According to r2SCAN meta-GGA, an unsupported (100) film with a thickness of 3.08 nm, made of Ir (Fm-3m) (16 monolayers, 300 K, transport along [011], projected onto atomic spheres) has a share of the ballistic conductance (layer 7 from the top) of 6.3 % and a share of the ballistic conductance (layer 8 from the top) of 6.2 %.
At the ωB97M-V//ωB97X-D3(BJ) level, the gas-phase dissociative ionization e⁻ + TeH(SiMe3) → TeH + SiMe3⁺ + 2 e⁻ (remark: not checked against measurements) shows a thermochemical threshold energy at 0 K of 8.99 eV.
At the ωB97M-V//ωB97X-D3(BJ) level, the gas-phase dissociative electron attachment e⁻ + NEt2 → CH3CHNCH2CH3 + H⁻ (parent molecule: diethylaminyl radical) (remark: not checked against measurements) shows a thermochemical threshold energy at 0 K of 0.51 eV.
According to ωB97M-V/C-PCM//B3LYP-D4, the aqueous oxidation of the Si-Ge bond of Si(SiH3)2(OH)-GeH3 (a cluster model of SiGe) by HO2⁻ (3 further explicit waters, etchant at 1 mol/L, multistep oxidation) (remark: this method missed its lab check; in ωB97M-V/SMD it lies below a neighboring minimum, so is no barrier from that side) has a Gibbs energy of the first transition state relative to the separated reactants (Si-O forms, 25 °C) of 11.3 kJ/mol.
According to RPBE//r2SCAN+rVV10, the reaction HfCp(OMe)3 → Hf(C5H5)(OMe)2* + OMe* (HfCp(OMe)3 = (cyclopentadienyl)trimethoxohafnium) on bare TiN(100) slab (slab cell with a surface area of 1.16 nm²) (remark: not checked against measurements) has a reaction energy (from the separated reactants to the adsorbed products) of 0.18 eV.
At the RPBE//r2SCAN+rVV10 level, the reaction O-GaEt2* + H2O → O-GaEt(OH)* + C2H6 (co-reactant's ligand exchange; following O-H* + GaEt3 → O-GaEt2* + C2H6; the grafted Ga is bonded to one O and one OH of the surface) on hydroxylated β-Ga2O3(010) with 5.8 terminal and 5.8 bridging OH/nm² (lateral cell area of 1.37 nm²) (remark: not checked against measurements) shows an adsorption energy before reaction (negative if bound) of -0.15 eV, a reaction energy (from the separated reactants to the separated products) of -1.46 eV, a reaction energy (from the separated reactants to the separated products, at the best site found) of -1.89 eV, a reaction energy (from the separated reactants to the adsorbed products, before desorption) of -1.30 eV and a desorption energy of the gaseous product of -0.16 eV.
At the PBEsol ΔSCF on r2SCAN geometries level, the (Mg_Al–V_O) defect complex in corundum (Al2O3) (charge -1, atom: Al with 5 O at 1.88 to 2.08 Å, 1.7 Å from the defect) (remark: such values missed their lab check, which had only other elements) shows a core-level Al 2p binding-energy shift (relative to the perfect crystal) of -0.99 eV.
At the r2SCAN meta-GGA level, an O atom (neighbours Ga at 1.82 Å (which has 4 O), In at 2.16 Å (5 O), In at 2.19 Å (6 O); 3.47 Å from the defect) at an O vacancy holding one H (charge +1; as H on metal; the missing O was bonded to 1 In, 1 Ga and 1 Zn; nearest metals In at 2.1 Å, Zn at 2.4 Å, Ga at 3.3 Å, In at 3.5 Å and Zn at 3.7 Å) in amorphous InGaZnO4 of low density (5.24 g/cm³) (remark: such values missed their lab check; a learned potential made the glass; includes a lasting rearrangement of the glass; the sign means little, as η is near 1) shows a quadrupole coupling C_Q of ¹⁷O of -4.32 MHz and a field-gradient asymmetry η of 0.99.
At the LAK ΔSCF on r2SCAN geometries level, a Hf atom (bonded to 7 O at 2.06 to 2.34 Å and 1 N at 2.75 Å; bonded to the added N; 3.4 Å into the amorphous HfO2 from the electrode's outer plane) at N on O's site (2.1 Å into the amorphous HfO2 from the electrode's outer plane) in a stack of sandwich of non-crystalline HfO2 between TiN(001) slabs (oxygen content raised by 5.2 atoms per nm²) (remark: atoms' shifts narrowly missed their lab check; one small model of the interface; the stack has a lower, rebuilt form; the frozen core made Hf's shifts 21% too large in test molecules) shows a core-level Hf 4f binding-energy shift (relative to the same atom without the defect) of -0.08 eV.
According to rev-vdW-DF2, surface decomposition of AlHCl2* to AlHCl* + Cl* on the Al termination of Al3Ti(110) (remark: this method missed its lab check) has an activation barrier from the adsorbed reactant of 0.33 eV and an energy of the transition state relative to the gas-phase reactant of -1.62 eV.
According to r2SCAN on HSE06 geometries, the (B_Si–C_i) defect complex in Si (charge 0, spin 1/2, about C2v symmetry, nucleus: Si with 4 Si at 2.34 to 2.36 Å, 3.37 Å from the atom with the most spin, mean of 4 alike) has a net spin on the atom (in its Voronoi cell) of 0.027 electrons.
At the r2SCAN ΔSCF on r2SCAN+rVV10 geometries level, a surface Ru atom (bonded to 9 Ru, and to Cl and Nb of the adsorbate; 0.1 Å above the adsorbate-free surface's top heavy atom; one of 2 alike) beside intact adsorbed NbCl5 on clean Ru(0001) (θ = 0.99 nm⁻²) (remark: its lab check passed, but had no case like this) shows a core-level Ru 3d5/2 binding energy (from the Fermi level, calibrated to one measured line) of 279.75 eV, a core-level Ru 3d5/2 binding-energy shift (relative to the substrate's own line) of -0.25 eV, an initial-state part of the Ru 3d5/2 shift (relative to the substrate's own line) of -0.21 eV and a final-state (screening) part of the Ru 3d5/2 shift (relative to the substrate's own line) of -0.04 eV.
According to rev-vdW-DF2, atomic F adsorbed on Ru/Si-terminated CsCl-type RuSi(110) has a zero-point energy change on adsorption of 0.05 eV, a net Bader charge on the adsorbate of -0.87 e, a work function change on adsorption (one adsorbate per 0.97 nm²) of 0.33 eV and a highest harmonic wavenumber of the adsorbate of 599 cm-1.
At the transition-state theory on optB88-vdW//r2SCAN+rVV10 level, MoOCl4 adsorbed on a full inhibitor layer of butanethiol (bound by BuSH → C4H9S* + ½ H2; 5.9 per nm²) on clean Mo(110) (slab cell with a surface area of 1.54 nm²) (remark: not checked against measurements; each molecule is taken to wait as the bound ion; it binds more strongly between the inhibitors; the adsorbed precursor is ionized, so this holds only at about one per cell; with estimated vibrations) shows a Arrhenius activation energy of molecular desorption (400 °C) of 1.68 eV, a log10 of the rate constant of molecular desorption in s⁻¹ (250 °C) of 0.3, a log10 of the rate constant of molecular desorption in s⁻¹ (400 °C) of 4.0 and a log10 of the rate constant of molecular desorption in s⁻¹ (550 °C) of 6.3.
At the r2SCAN+rVV10//rev-vdW-DF2 level, *NH3 + *F → *NH2 + *HF on the mixed Al/Ir-terminated IrAl(110) surface (remark: the same calculation in rev-vdW-DF2 missed its lab check; a lower minimum lies just before the saddle) shows an activation barrier from the separately adsorbed reactants of 1.12 eV.
According to r2SCAN meta-GGA, an O atom (bonded to 3 In and 1 Ga; to 3 In and 1 Zn without the defect; 3.85 Å from the defect) at an O vacancy holding one H (charge +1; as H on metal; the missing O was bonded to 1 In and 3 Zn; nearest metals Zn at 2.0 Å, Zn at 2.1 Å, Zn at 2.4 Å, In at 2.5 Å and In at 3.0 Å) in a-InGaZnO (In:Ga:Zn = 3:1:1) (remark: such values missed their lab check; a learned potential made the glass) has a quadrupole coupling C_Q of ¹⁷O of -1.38 MHz and a field-gradient asymmetry η of 0.89.
At the HSE06 hybrid DFT level, O-deficient site (V_O) with added N close to the a-Al2O3/a-InGaZnO4 interface (a-Al2O3 side of interface 1, d = 1.2 Å) (remark: one site in one model) shows a net spin moment (charge state +1) of 0.00 μB, a length of the N atom's shortest bond, to O (charge state +1) of 1.45 Å and an intrinsic atomic orbital (IAO) charge of the N atom (charge state +1) of -0.65 e.
At the DD-r2SCAN level, the (Si_N–V_N) defect complex in β-Si3N4 (N sites with 3 Si ligands, mean bond length 1.74 Å, and 3 Si ligands, mean bond length 1.74 Å, net spin moment 1 μB when the charge is -1 and 0 μB when it is -2) (remark: one charge is never the lowest (negative U); such values missed their lab check) shows a vertical emission energy if radiative (electron capture at charge -1) of 1.88 eV, a vertical photoionization energy (electron release from charge -2) of 3.47 eV, a vertical emission energy if radiative (hole capture at charge -2) of 3.48 eV and a vertical photoionization energy (hole release from charge -1) of 5.07 eV.
At the optB86b-vdW level, a 5-layer stack of MoS2 in AbA BaB CbC BcB CbC stacking (stacking order: bottom → top, anions: uppercase) (remark: not checked against measurements) shows a mean electrostatic potential at layer 2's atoms minus layer 1's (from the bottom) of 8.9 mV, a mean electrostatic potential at layer 3's atoms minus layer 2's (from the bottom) of 56.9 mV, a mean electrostatic potential at layer 4's atoms minus layer 3's (from the bottom) of 0.0 mV and a mean electrostatic potential at layer 5's atoms minus layer 4's (from the bottom) of -7.6 mV.
At the r2SCAN with HSE06 band edges level, Bi on Zn's site in Zn2SnO4 (P4122) (on the 4c site with 4 O neighbours at a mean 1.99 Å) (remark: a further charge may be stable; a charge may not be stable; the carriers may be the host's own) shows a highest stable charge of 3 e.
According to HSE06 (partly with r2SCAN force constants) + T-matrix and Boltzmann transport, Na_i in zinc-blende BP (1×10²⁰ cm⁻³ of defects in the +1 charge state, neglecting phonon-carrier scattering) (remark: the same calculation in r2SCAN missed its lab check on dopants that give free carriers) has a mean phonon-defect scattering rate from the force-constant change alone (1.5 THz) of 0.029 ns⁻¹, a mean phonon-defect scattering rate from the force-constant change alone (2 THz) of 0.093 ns⁻¹, a mean phonon-defect scattering rate from the force-constant change alone (3 THz) of 0.49 ns⁻¹, a mean phonon-defect scattering rate from the force-constant change alone (4 THz) of 1.6 ns⁻¹, a mean phonon-defect scattering rate from the force-constant change alone (6 THz) of 11 ns⁻¹ and a mean phonon-defect scattering rate from the force-constant change alone (8 THz) of 63 ns⁻¹.
At the DD-r2SCAN level, the (Si_Hf–V_O) defect complex in HfZrO4 (Pc) (ordered phase of the alloy, minimum-energy defect configuration at each q) (remark: not checked against measurements) shows a relaxation volume (charge -1, Fermi level at the valence band top) of 3.0 Å³ and a relaxation volume (charge -1, Fermi level at the conduction band bottom) of 0.8 Å³.
According to B2GP-PLYP-D3(BJ)//ωB97X-D3(BJ), the dissociation of an isolated CF2ClI molecule into CFClI and F⁻ upon capture of a free electron (remark: not checked against measurements) has a thermochemical threshold energy at 0 K of 1.34 eV.
At the HSE06 hybrid DFT level, V_O near the a-SiO2/a-InGaZnO4 interface (at a depth of 1.2 Å in amorphous InGaZnO4 from interface 2, 3-fold coordinated by In) (remark: one site in one model; a metastable level; the glass itself may hold the carrier; not converged with the cell's size; an unsure charge correction; this method missed its lab check) shows a transition level above valence band of amorphous InGaZnO4 (-1/-2) of 2.59 eV, a transition level below conduction band of amorphous InGaZnO4 (-1/-2) of 0.03 eV, a transition level above valence band of amorphous SiO2 (-1/-2) of 3.75 eV and a transition level below conduction band of amorphous SiO2 (-1/-2) of 3.72 eV.